Calculated properties

PBEsol on HSE06 geometries predicts that the C-Al pair (CO–AlZr) in monoclinic zirconium oxide (charge +2, spin 1/2, on the O site with 3 Zr at a mean 2.09 Å, about C1 symmetry, nucleus: Zr with 6 O at 2.02 to 2.29 Å and 1 C at 2.63 Å, 2.63 Å from the atom with the most spin) has a quadrupolar coupling constant of ⁹¹Zr of 50.2 MHz and a site spin magnetisation (Voronoi-cell integration) of 0.129 electrons. optB88-vdW//rev-vdW-DF2 predicts that the reaction (CH3)2NNH2* → CH3N(CH2)NH2* + H* on Mo(110) precovered with 2.3 (EtCp) per nm² (1.75 nm² cell) (remark: the same calculation in rev-vdW-DF2 missed its lab check on clean surfaces' barriers; any barrier to entering the layer is left out) has a transition-state energy relative to the gas-phase reactant of -0.06 eV. r2SCAN+rVV10 gives a surface Hf atom (bonded to 7 O, and to Cl of the adsorbate; 3.8 Å below the adsorbate-free surface's top heavy atom) beside intact adsorbed BCl3 on amorphous HfO₂ surface at a coverage of 6.7 F atoms per nm² (coverage = 0.84/nm2) (remark: one small patch, and a learned potential made the glass; the surface is metastable, as it has a lower form) a shortest Hf–O bond length of 2.05 angstrom, a distance from Hf to its farthest bonded O neighbor of 2.29 angstrom and an interatomic distance of the Hf-Cl bond (substrate to adsorbate) of 3.00 angstrom. HSE06 gives Y on La's site next to a vacancy of O in hexagonal La2O3 in P-3m1 (charge -1, spin 1/2, on the O site with 6 La at a mean 2.73 Å, about C1 symmetry, nucleus: Y with 6 O at 2.22 to 3.05 Å, part of the defect, 5.19 Å from the atom with the most spin) (remark: this charge is never the stable one; the defect's images may have set the spin's place; the isotropic part lacks core polarization) a smallest-magnitude principal value of the ⁸⁹Y hyperfine tensor of -0.69 MHz, a ⁸⁹Y principal hyperfine coupling constant (intermediate in magnitude) of -1.03 MHz and an yttrium-89 principal hyperfine coupling of greatest magnitude of -3.84 MHz. HSE06 ΔSCF gives an O atom (bonded to 3 Si at 1.70 to 1.83 Å; 4.1 Å from the defect's centre; 2.0 Å into the amorphous SiO2 from the interface) at an O vacancy (charge +2; 3.1 Å into the amorphous SiO2 from the interface) in a stack of amorphous Al₂O₃/amorphous SiO₂ heterostructure (remark: atoms' shifts narrowly missed their lab check; one small model of the interface; atoms move off their sites) a defect-induced shift in the O 1s binding energy of the same atom of 2.54 eV. HSE06 predicts that a Ru-for-Ga substitution (RuGa) in ordered Ga₀.₂₅Al₀.₇₅P in P4̄3m, no. 215 (ordered alloy) has a nearest-neighbour distance d_NN of Ru (neighbour: P), charge -2 of 2.35 angstrom and an off-center distance of the Ru dopant, charge state -2 of 0.00 angstrom. LAK on r2SCAN geometries predicts that an In atom (bonded to 5 O; 3.95 Å from the defect) at interstitial H (charge -1; as H on metal; nearest metals Zn at 1.6 Å, Zn at 1.8 Å, Zn at 2.9 Å, In at 2.9 Å and In at 3.1 Å) in a-InZnO (In:Zn = 2:1) (remark: such values missed their lab check, which had only other elements; a learned potential made the glass; usually not the lowest form at this charge) has a C_Q(¹¹⁵In) of 432 MHz. r2SCAN with a full core hole gives an O atom (neighbours In at 2.01 Å (which has 4 O), In at 2.14 Å (5 O), In at 2.24 Å (6 O); 2.52 Å from the defect) at an O vacancy (charge 0; the missing O was bonded to 2 In and 1 Ga; nearest metals In at 1.6 Å, Ga at 1.7 Å, In at 2.2 Å, In at 3.1 Å and Zn at 3.5 Å) in a-InGaZnO (In:Ga:Zn = 3:1:1) (1 eV broadening, energies calibrated against the measured ZnO peak) (remark: such values missed their lab check; a learned potential made the glass) an E_onset (O K-edge, σ = 0.25 Mb) of 530.89 eV, an O K-edge absorption centroid position in the 528–548 eV window of 538.19 eV, an oxygen K-edge absorption peak energy (1st of 4 peaks) of 533.6 eV, an energy of the 2nd of 4 peaks in the O K-edge XANES of 537.7 eV, an energy position of peak 3 of 4 in the O K-edge absorption spectrum of 539.7 eV and a location of the 4th of 4 maxima in the O K-edge absorption cross-section of 546.7 eV. HSE06 ΔSCF on r2SCAN+rVV10 geometries predicts that a C atom (in CH3; bonded to 3 H, and to Ga of the surface) of reacted AlMe2(OiPr) (split into C4H10AlO (on Ga and N) and CH3 (on Ga)) on bare GaN(10-10) (coverage 1.01 per nm²) (remark: not checked against measurements; other products may be lower) has a C 1s core-electron binding energy shift (ΔCEBE) relative to C attached to 3 H and Al in an isolated (CH3)2AlOCH(CH3)2 molecule of -1.39 eV. HISS gives interstitial B in C in Fd-3m (net spin 0 μB at charge -1 and 1 μB at charge -2, in a metastable form at charge -1) (remark: the same atoms are lower as another defect; this method missed its lab check) a transition level ε(-/2-) measured from the VBM of 5.24 eV and a transition level ε(-/2-) measured down from the CBM of 0.78 eV. HSE06 predicts that vanadium (V, which isn't a vacancy) on Bi's site in rhombohedral Bi2Te3 in R-3m (with the pure elements as reservoirs) (remark: a hybrid suits this metal reservoir poorly; not checked against measurements) has a formation energy with the Fermi level at midgap of -1.21 eV, a most stable charge state with the Fermi level at midgap of -1 e, a formation energy (charge 0, Fermi level at VBM) of -0.94 eV and a formation energy (charge -1, Fermi level at VBM) of -0.78 eV. PBEsol gives an individual Ge atom on the (0001) surface of Os (remark: not checked against measurements) an adsorption energy relative to the free atom (negative = bound) of -5.345 eV. LAK on r2SCAN geometries gives an O atom (bonded to 2 Ga and 1 Zn; 2.73 Å from the defect) at an O vacancy with one H 2.5 Å away (charge -1; as H on metal; the missing O was bonded to 2 In, 1 Ga and 1 Zn; the metals nearest to the vacant site are In at 1.8 Å, In at 1.9 Å, Ga at 2.3 Å, Zn at 2.5 Å and Zn at 3.7 Å) in a-InGaZnO (In:Ga:Zn = 1:3:2) (remark: such values missed their lab check; a learned potential made the glass; metals trap two of the electrons, and in HSE06 such forms are almost never as stable as charge +1) a C_Q (e²qQ/h) of ¹⁷O of -3.30 MHz. PBEsol on rescaled r2SCAN geometries predicts that S trapped at a vacancy of Al in ScAl in Pm-3m (S next to 1 Al and 4 Sc) (remark: not checked against measurements) has an E_b of interstitial S to the vacancy (no ZPE, E_b > 0 for attraction) of 1.55 eV and a trapping energy of interstitial sulfur at the vacancy (positive if trapping is favourable, including r2SCAN zero-point energy) of 1.56 eV. r2SCAN-D4//ωB97X-D3(BJ) predicts that the gas-phase dissociative electron attachment e⁻ + TaCl5(NCMe) → TaCl4(NCMe)⁻ (rearranged) + Cl (NCMe: acetonitrile) (remark: not checked against measurements) has a thermodynamic threshold (T = 0 K) of 0.96 eV. harmonic transition-state theory on r2SCAN+rVV10//rev-vdW-DF2 predicts that the reaction Cu(hfac)2* → Cu(hfac)* + hfac* on Al/Cu-terminated θ-CuAl2(101) (hfac: hexafluoroacetylacetonate) (remark: the same calculation in rev-vdW-DF2 missed its lab check on barriers; a bond is so stretched that an adsorbate may be little more than its pieces; the program warned about an electronic state; it probably has a faster way to split; no saddle was found on the path; further bonds break past the saddle) has a log10 of the forward rate coefficient in s⁻¹ at 200 °C of 13.0, a log10 of the forward rate coefficient in s⁻¹ at 300 °C of 13.1 and a log10 of the forward rate coefficient in s⁻¹ at 400 °C of 13.1. binary-encounter-Bethe (BEB) theory on G0W0 levels//ωB97X-D3(BJ) gives gaseous RuMeCl3 (name: trichloro(methyl)ruthenium) (remark: not checked against measurements; a ground state's spin is unsure) a total cross section for ionization by electron impact at 10 eV of 0.110 Å², a total cross section for ionization by electron impact at 12 eV of 0.596 Å², a total cross section for ionization by electron impact at 15 eV of 2.97 Å², a total cross section for ionization by electron impact at 20 eV of 7.58 Å², a total cross section for ionization by electron impact at 30 eV of 13.6 Å² and a total cross section for ionization by electron impact at 50 eV of 18.3 Å². HSE06 predicts that the H-Al pair (Hᵢ–Al_Ti) in anatase (titania) (charge +1, spin 1/2, about Cs symmetry, nucleus: Al with 6 O at 1.84 to 1.98 Å, part of the defect, 1.92 Å from the atom with the most spin) (remark: a lower, rearranged state exists) has a ²⁷Al nuclear quadrupole coupling constant (NQCC) of -2.87 MHz, an asymmetry of the EFG tensor of 0.48, a site spin magnetisation (Voronoi-cell integration) of -0.007 electrons, a s-orbital spin population in the atom's PAW sphere of -0.002 electrons, a net p-electron spin within the atom's projector augmented-wave sphere of -0.004 electrons and a d-orbital spin population in the atom's PAW sphere of -0.002 electrons. LC-ωPBE-D3(BJ)/SMD//B3LYP-D4 with no outer waters predicts that the aqueous conversion of [Zr(C2H4NO2)2(OH)3]⁻ (pentagonal bipyramidal, singlet, ligand bound by 2 amine N and 2 carboxyl O) to [Zr(C2H4NO2)2(OH)3(H2O)]⁻ (dodecahedral, singlet, ligand bound by 2 amine N and 2 carboxyl O) (balanced by liquid water; ligand, in any protonation state: glycinate) (remark: not checked against measurements) has a ΔG⦵ at 25 °C of 35.6 kJ/mol. harmonic transition-state theory on RPBE//rev-vdW-DF2 gives CH₂CH(CH₂)O(a) → CH₂CHCH₂(a) + O(a) on the Ir(100) facet a log10 of the forward rate coefficient in s⁻¹ at 200 °C of 7.9, a log10 of the forward rate coefficient in s⁻¹ at 300 °C of 8.9, a log10 of the forward rate coefficient in s⁻¹ at 400 °C of 9.7 and a log10 of the reverse rate constant in s⁻¹ at 300 °C, per site at unit coverages of 4.7. RPBE//r2SCAN+rVV10 predicts that the reaction Mn* + 2 Cl* + 2 H2(g) → Mn vacancy + MnH2(g) + 2 HCl(g) at a top Mn atom (originally bonded to 5 Cl) on MnCl2(10-14) (1.58 nm² cell) (remark: r2SCAN+rVV10 missed its lab check on which materials etch) has an overall ΔE per removed atom of 4.58 eV. PBEsol on HSE06 geometries gives C on O's site next to Sc on Hf's site in HfZrO4 in Pc (polar orthorhombic phase, Hf and Zr in alternate (001) planes, charge +2, spin 1/2, on the O site with 1 Hf and 2 Zr at a mean 2.11 Å, about C1 symmetry, nucleus: Sc with 6 O at 2.04 to 2.17 Å and 1 C at 2.26 Å, part of the defect, 2.26 Å from the atom with the most spin) (remark: transition-metal guests' couplings missed their lab check) an isotropic component of the ⁴⁵Sc hyperfine interaction of 5.07 MHz and an axial ⁴⁵Sc HFC parameter b (A_∥ = A_iso + 2b) of 12.9 MHz. LC-ωPBE predicts that a Si dangling bond (backed by two O and one Ge) near the interface of SiO2 on Ge(001) (1.1 Å into the amorphous SiO2 from interface 2, total charge 0, reaction: Si• + H2 → Si-H + H) (remark: one path at one site in one model; the dangling bond's spin starts on another atom; the bonds that change differ from those named; the same calculation in HSE06 missed its lab check) has a reaction energy at infinite separation of reactants and products of 0.63 eV. transition-state theory on r2SCAN+rVV10 predicts that the etch step (*Ge)(*Si)Ge(OH)2 + H2O(g) → (*Ge)Ge(OH)3 + *SiH (H2O breaking the Ge-Si back bond; once the site has reacted with 1 H2O) on hydrogen-passivated Si₀.₅Ge₀.₅(100)-2×1 surface with a single H bonded to every dimer atom (reacting Ge with initial Ge–O 1.79, 1.80 Å, Ge–Si 2.40 Å and Ge–Ge 2.44 Å, 2.40 Å bond cleaved, 1.22 nm² supercell) (remark: this method missed its lab check on barriers; one random arrangement of the alloy) has a log10 of the elementary-step rate per free surface site in s⁻¹ from the gas at p = 1 Torr and T = 25 °C of -19.1, a log10 of the elementary-step rate per free surface site in s⁻¹ from the gas at p = 1 Torr and T = 250 °C of -10.1, a log10 of the elementary-step rate per free surface site in s⁻¹ from the gas at p = 1 Torr and T = 600 °C of -5.2, a log10 of the elementary-step rate constant in s⁻¹ from the adsorbed state at T = 25 °C of -16.3, a log10 of the elementary-step rate constant in s⁻¹ from the adsorbed state at T = 250 °C of -4.1 and a log10 of the elementary-step rate constant in s⁻¹ from the adsorbed state at T = 600 °C of 2.3.